[r2SCAN] O diffusion along the Σ9 (114)[1-10] symmetric tilt grain boundary in bcc W (remark: this method missed its lab check): migration barrier of the interstitial O (along [1-10]) = 0.99 eV, migration barrier of the interstitial O (along [22-1]) = 3.11 eV
[HSE06 on r²SCAN geometries] amorphous ternary oxide containing indium and gallium in a mole ratio of 1 to 5, H atom (of a hydroxyl; nearest O at 1.043 and 1.44 Å; its O has Ga at 1.88 Å (which has 4 O), Ga at 1.89 Å (5 O)) at interstitial H (charge +1; as a hydroxyl; nearest metals Ga at 2.3 Å, Ga at 2.6 Å, Ga at 2.8 Å, Ga at 2.8 Å and Ga at 2.8 Å) (remark: such values missed their lab check, which had only other elements; a learned potential made the glass): quadrupole coupling C_Q of ²H = 0.117 MHz, field-gradient asymmetry η = 0.09
[r²SCAN on r²SCAN+rVV10 geometries] adsorbate-free Pt (111) facet, surface Pt atom (bonded to 9 Pt, and to C and Mo of the adsorbate; 0.1 Å above the adsorbate-free surface's top heavy atom; one of 2 alike) beside reacted Mo(CO)6 (split into C5MoO5 (on Pt) and CO (on Pt)), adsorbate coverage of 0.94 per nm² (remark: other products may be lower): Bader charge of Pt (ground state) = -0.10 e, Bader charge of Pt (with the core hole, counting its charge) = -0.04 e
[HISS] Si_2O≡Si dangling bond near the Si(001)/Al2O3 interface, 0.6 Å into the Si from interface 1, the upper (001) face of Si against Al2O3, total charge 0, reaction: Si• + H2S → Si-SH + H (remark: one path at one site in one model; the bonds that change differ from those named; the released atom ends up bonded, not free; only one step of a longer route, starting from an intermediate; not checked against measurements): energy of the transition state relative to the neutral dangling bond alone and H2S in the gas = 1.33 eV, energy of the final state relative to the neutral dangling bond alone and H2S in the gas = 0.98 eV
[r2SCAN] tetragonal ruthenium dioxide (P4_2/mnm), rutile-type, tension parallel to [110] (other stress components fully relaxed) (remark: run without spin, though a magnetic state lies lower at the highest stress; past the first instability in r2SCAN): strain energy (at 5% tensile strain) = 33.5 meV/atom, strain energy (at 6.2% tensile strain) = 50.9 meV/atom, strain energy (at 7.5% tensile strain) = 70.8 meV/atom, strain energy (at 8.8% tensile strain) = 92.5 meV/atom, strain energy (at 9.4% tensile strain) = 103.7 meV/atom
[DD-PBE0 on r²SCAN geometries] interstitial Cu in PSG, P/Si = 0.125, q = 0, mean over supercells (remark: not checked against measurements; the glass is a bond-switching model; an electronic state is unsure): barrier to migrate 10 Å from its lowest site = 1.07 eV
[PBEsol] InGaZnO4 (amorphous, surface OH: 6.9 nm⁻²), band of the O-H stretch of hydrogen-bonded OH bonded to Ga and In (the higher in wavenumber of 2 such; one mode per cell) at the reacting site after the step O-H* + WF6 → O-WF5* + HF, supercell cross-section 1.2 nm² (remark: one small patch, and a learned potential made the glass; the product may have lower forms): mean length of the stretching bonds = 0.985 Å
[rev-vdW-DF2//r²SCAN+rVV10] WF6 on α-quartz SiO2(10-10) hydroxylated with 7.6 vicinal ≡Si–OH per nm², undissociated, 0.76 molecules/nm² (remark: the same calculation in r2SCAN+rVV10 missed its lab check): adsorption energy (negative if bound) = -0.24 eV
[HSE06 ΔSCF on r²SCAN+rVV10 geometries] bare β-Si3N4(0001), surface Si atom (bonded to 3 N, and to C of the adsorbate; 0.2 Å below the adsorbate-free surface's top heavy atom; Si-N 1.71 to 1.88 Å, Si-adsorbate C 1.83 Å) beside reacted hexafluorobutadiene (split into C2F3 (on N and Si), C2F2 (on N and Si) and F (on Si)), coverage 0.67 per nm² (remark: its lab check passed, but had no case like this; the surface is metastable, as it has a lower form; other products may be lower): core-level Si 2p3/2 binding energy (from the vacuum level of the adsorbate-free surface, calibrated to one measured line) = 107.96 eV, core-level Si 2p3/2 binding-energy shift (relative to the substrate's own line) = 1.15 eV
[r²SCAN+rVV10//rev-vdW-DF2] reaction Ni(dmap)2* → Ni(dmap)* + dmap* on Ni/Si-terminated NiSi(111) precovered with 3.9 CH3 per nm², 1.54 nm² cell, dmap: 1-dimethylamino-2-propoxide (remark: the same calculation in rev-vdW-DF2 missed its lab check on clean surfaces' barriers; a bond is so stretched that an adsorbate may be little more than its pieces; the barrier may be far too high, as the path may not begin at the reactant's lowest pose; the saddle has no imaginary mode on a rigid slab; the layer rearranges into a higher form than its reference, and a lower one may exist; DFT didn't follow the whole path): activation barrier from the adsorbed reactant = 2.46 eV
[PBEsol] bare (110)-oriented Mo, band of the antisymmetric deformation of CH3 bonded to N (the higher in wavenumber of 2 such; 2 modes per cell) at the reacting site before the step NMe2* → NMe* + CH3* (earlier: NMe2 is adsorbed alone), supercell cross-section 1.1 nm² (remark: such values missed their lab check in r2SCAN+rVV10): harmonic wavenumber (intensity-weighted mean) = 1409 cm-1
[LAK on r²SCAN geometries] rutile GeO2 (P42/mnm) with Mo at 6.25% of the Ge positions and a dopant density of 2.2 × 10²¹ /cm³, neutral dopants in a periodic supercell, undoped r2SCAN lattice parameters, without SOC (remark: not checked against measurements): dopant scattering potential for electrons (rms matrix element times cell volume, between states 0.90 Å⁻¹ apart and 1.89 eV from the band edge) = 41 eV Å³
[LC-ωPBE-D3(BJ)/SMD//B3LYP-D4] Si-O bond breaking by OH⁻(aq) in SiO2 modeled as a Si(OSiH3)F2-OSiH3 cluster, 2 additional explicit H₂O, etchant at 1 mol L⁻¹, associative reaction path (remark: this method missed its lab check): Gibbs energy of the first transition state relative to the separated reactants (Si-O forms and H transfer, 25 °C) = 29.8 kJ/mol, Gibbs energy of the intermediate relative to the separated reactants (adduct, 25 °C) = -58.4 kJ/mol, Gibbs energy of the second transition state relative to the separated reactants (Si-O breaks, 25 °C) = 4.4 kJ/mol, Gibbs energy of the product complex relative to the separated reactants (25 °C) = -53.1 kJ/mol
[HSE06] alpha-alumina, V_O-Y_Al complex, M_tot = 1 μ_B at q = +1, M_tot = 0 μ_B at q = 0 (remark: such barriers missed their lab check, and real ones can be far lower): classical capture barrier from the configuration-coordinate curves (electron capture at charge +1) = 1.16 eV, Marcus capture barrier (electron capture at charge +1) = 0.98 eV, classical capture barrier from the configuration-coordinate curves (hole capture at charge 0) = 1.48 eV, Marcus capture barrier (hole capture at charge 0) = 1.42 eV
[HSE06] O vacancy near the amorphous Al2O3/β-Ga2O3(-201) interface, 3-coordinated site (all Al) in amorphous Al2O3, 3.1 Å away from interface 1 (remark: one site in one model): net spin moment (charge state +2) = 0.00 μB, shortest distance across the vacancy, Al-Al (charge state +2) = 3.77 Å
[r²SCAN molecular dynamics] AlN(10-10), with one OH on each top Al and one H on each top N, recoil ejection of H from the surface, kick along the outward normal to the H atom, which has 1 H-O bond to the surface and is outermost, 0.93 nm² cell at 0 K (remark: not checked against measurements): threshold recoil energy = 6.25 eV, ratio of the threshold recoil energy to the frozen-atom removal energy = 1.13
[G0W0@ωB97X-D3(BJ)//ωB97X-D3(BJ)] gaseous P(SiH3), name: (silyl)phosphorus (remark: not checked against measurements): binding energy of occupied level 7 (counted from the highest, with levels of like energy grouped) = 17.3 eV, binding energy of occupied level 8 (counted from the highest, with levels of like energy grouped) = 19.0 eV, binding energy of occupied level 9 (counted from the highest, with levels of like energy grouped) = 20.2 eV
[RPBE//rev-vdW-DF2] reaction Cu(iPr-amd)* → Cu(CH3CH(CH2)NC(CH3)NCH(CH3)CH3)* + H* on Al-terminated θ-CuAl2(001) precovered with 2.7 CH3CH(CH2)CH3 per nm², 1.83 nm² cell, iPr-amd: N,N'-diisopropylacetamidinate (remark: the surface itself rearranges; counts from the reactant's rearranged layer; the search may have missed a lower arrangement of the layer): energy of the transition state relative to the gas-phase reactant = 0.06 eV, energy of the transition state less that on the clean surface, both relative to the gas = 1.34 eV
[TASK on r²SCAN geometries] InGaZnO4 (R3m) with Ce on 11.1% of the Zn sites (1.4×10²¹ cm⁻³), crystal with Ga and Zn in separate layers, periodic array of neutral dopants, at the undoped r2SCAN lattice, no spin-orbit coupling (remark: the same calculation in HSE06 missed its lab check): computed change in the band gap (undoped host with as many electrons in jellium) = -0.034 eV, rise of the absorption edge (undoped host with as many electrons in jellium) = 1.244 eV, optical effective mass (undoped host with as many electrons in jellium) = 0.473 m_e, unscreened plasma energy (undoped host with as many electrons in jellium) = 1.99 eV
[PBEsol] wurtzite Al0.75Sc0.25N with Ca on 8.33% of the cation sites and Zr on 8.33% of the cation sites, stress-free, one quasi-random Al28Sc12Zr4Ca4N48 cell, lowest unconstrained path found for polarization reversal in 48 formula units (remark: not checked against measurements): switching barrier = 43.7 meV per formula unit
[PBEsol] Hf0.5Zr0.5O2 + 6.25 at.% Sc + 3.12 at.% W (cation basis), orthorhombic Pbca, antipolar, fully relaxed, single Zr15Hf14Sc2WO64 SQS (remark: not checked against measurements): shortest edge of the pseudocubic cell = 4.997 Å, middle edge of the pseudocubic cell = 5.053 Å, longest edge of the pseudocubic cell = 5.223 Å
[transition-state theory on ωB97M-V//r²SCAN+rVV10] amorphous Ta2O5 with 4.7×10¹⁴ OH/cm², reaction O-H* + AlCl3 → O-AlCl2* + HCl (first ligand exchange), periodic surface cell, 1.27 nm² (remark: r2SCAN+rVV10 missed its lab check on barriers; a higher saddle may lie on the way; one patch of a glass that a learned potential made; other bonds change too): log10 of the rate constant of crossing the barrier in s⁻¹ (from the adsorbed state, 100 °C) = -2.4, log10 of the rate constant of crossing the barrier in s⁻¹ (from the adsorbed state, 200 °C) = 0.8, log10 of the rate constant of crossing the barrier in s⁻¹ (from the adsorbed state, 300 °C) = 3.0, log10 of the rate constant of crossing the barrier in s⁻¹ (from the adsorbed state, 400 °C) = 4.5
[HSE06-D3(BJ)//r²SCAN+rVV10] bare GaSb(110), etch step *GaCl + HCl(g) → *GaCl-Cl + H (on 1 Sb) (HCl splitting its H-Cl bond; once the site has reacted with 1 HCl), 1.58 nm² cell (remark: its k-points omit Γ, so the gap may be too wide): computed gap of the thin slab with its surface states (before the step) = 1.66 eV, highest occupied level of the slab (before the step, relative to vacuum) = -5.45 eV, lowest unoccupied level of the slab (before the step, relative to vacuum) = -3.78 eV
[rev-vdW-DF2] Ag(111) (clean surface), ordered monolayer of the alkyne C14H26 (R-C≡CH → RCC* + ½ H2, R = dodecyl), 3.97 molecules/nm², 2 per cell (remark: this kind of calculation missed its lab check): monolayer thickness (from the uncoated surface's top atom to the molecules', not counting H) = 12.8 Å